Simulation summary

Formula	Case	Method	Remark	Result
Si0.5Ge0.5(100)-(2×1) with its dimer atoms each bearing one F	etch step F(g) → F (on its neighbour Si), with the surface's Si-Si parted (the first reaction of F• near the Ge-Si back bond of (*Ge)(*Si)(*SiF)GeF), near the site: one Si atom starts bonded to Si at 2.34, Si at 2.37, Si at 2.37, Ge at 2.40 Å, 1.22 nm² cell	HSE06-D3(BJ)//r2SCAN+rVV10	this method missed its lab check on barriers; a barrierless path may exist; a lower path may exist; another bond may react more easily; its electronic state is in doubt; one random arrangement of the alloy; semilocal DFT tends to lower or remove radicals' barriers; the etchant has already bound at the start; the saddle may be that of another motion	E_TS − E_IS 0.73 eV; apparent activation barrier relative to the separated reactants -2.20 eV
hydroxylated wurtzite ZnO(10-10), with 3.0 terminal OH, 3.0 bridging OH and 3.0 H2O per nm²	etch step *Zn + *OH + HF(g) + H2O(g) → *Zn-F + H2O(g) + H2O(g) (HF turning OH into H2O, with H2O as the proton's relay), 1.34 nm² cell	RPBE//r2SCAN+rVV10	not checked against measurements	activation energy from the adsorbed state 0.43 eV; transition state energy E_TS referenced to the free reactants -0.22 eV; reverse barrier from the adsorbed products 0.27 eV; effective barrier (largest energy rise from an earlier to a later state along the pathway, including desorption) 0.43 eV
otherwise Cl-covered Ge(001)-2×1	reaction SbH3(g) → SbH2* + H* (dissociative adsorption) at the two atoms of one dimer (bare Ge and bare Ge), 2.56 nm² cell	RPBE//r2SCAN+rVV10	r2SCAN+rVV10 missed its lab check on barriers	activation energy from the adsorbed state 0.72 eV; relative energy of the transition state (zero = separated reactants) 0.22 eV; barrier for the reverse reaction 1.45 eV
α-cristobalite SiO2(101) surface with 4.9 single silanol groups/nm²	reaction O-GaMe2* + glycol → O-GaMe(OCH2CH2OH)* + CH4 (co-reactant's ligand exchange; following O-H* + GaMe3 → O-GaMe2* + CH4; the grafted Ga is bonded to one O and one OH of the surface), 1.63 nm² surface cell	HSE06-D3(BJ)//r2SCAN+rVV10	r2SCAN+rVV10 missed its lab check on barriers	activation energy from the adsorbed state 1.38 eV; transition state energy E_TS referenced to the non-interacting reactants 0.15 eV; reverse barrier from the adsorbed products 1.15 eV
fluorinated α-Al2O3(0001), with 10.2 F per nm²	ligand transfer F* + B(CH3)3 → CH3* + BF(CH3)2, which hands CH3 to a top Al atom (originally bonded to 2 O and 2 F), 1.37 nm² cell	ωB97M-V//r2SCAN+rVV10	r2SCAN+rVV10 missed its lab check on barriers; the starting site has a lower form	activation energy from the adsorbed state 0.39 eV; apparent activation barrier relative to the separated reactants -0.01 eV; reverse barrier from the adsorbed products 0.25 eV
β-Si3N4(10-10) with 4.5 NH2 and 4.5 NH per nm²	etch step (*N)3SiF + HF(g) → (*N)2SiF2 + *NH (HF breaking the Si-N back bond, with a neighbouring group of the surface as the proton's relay), 1.32 nm² cell	RPBE//r2SCAN+rVV10	r2SCAN+rVV10 missed its lab check on barriers	activation energy from the adsorbed state 2.00 eV; transition state energy E_TS referenced to the free reactants 1.39 eV; reverse activation barrier 1.41 eV
Si(100)-(2×1), with one F on each dimer atom	etch step F(g) → F (on the site's neighbour Si), with the surface's Si-Si parted (the first reaction of F• near the Si-Si back bond of (*Ge)(*Si)(*SiF)SiF; Ge in place of one of the site's Si neighbours), 1.18 nm² cell	r2SCAN+rVV10	this method missed its lab check on barriers; another bond may react more easily; no saddle was found; semilocal DFT tends to lower or remove radicals' barriers	reaction barrier relative to the initial structure of the pathway 0.00 eV
clean AlN(10-10)	reaction AsH3(g) → AsH2* + H* (dissociative adsorption; AsH2 goes to the Al atom and H to the N atom) at two top atoms that face each other across a trough (bare Al and bare N), 1.23 nm² cell	r2SCAN+rVV10	this method missed its lab check on barriers	activation energy from the adsorbed state 0.29 eV; transition state energy E_TS referenced to the non-interacting reactants -0.68 eV; activation energy of the backward reaction 1.29 eV
otherwise H-covered diamond(110)	reaction C2H4(g) → C2H4* (addition to dangling bonds; one C atom bonds to the bare site) at a bare C atom, a neighbouring C bears H, 1.07 nm² cell	ωB97M-V//r2SCAN+rVV10 with a CCSD(T) cluster correction	r2SCAN+rVV10 missed its lab check on barriers	activation energy from the adsorbed state 0.65 eV; relative energy of the transition state (zero = separated reactants) 0.40 eV; barrier for the reverse reaction 0.52 eV; energetic span δE, max(E_j − E_i) with state j after state i 0.65 eV
hydroxylated bixbyite In2O3(111) with 3.4×10¹⁴ cm⁻² bridging OH groups	reaction O-H* + Zr(NMe2)4 → O-Zr(NMe2)3* + HNMe2 (first ligand exchange), surface cell area 1.78 nm²	HSE06-D3(BJ)//r2SCAN+rVV10	r2SCAN+rVV10 missed its lab check on barriers; a barrierless path may exist	activation energy from the adsorbed state 0.09 eV; relative energy of the transition state (zero = separated reactants) -2.23 eV; reverse barrier from the adsorbed products 0.45 eV; overall reaction barrier, maximum energy rise from any state to a subsequent state, including product desorption 0.71 eV